sodium orthothiosilicate in P-42_1c, tetragonal / r2SCANh / net moment 0.0 μB per atom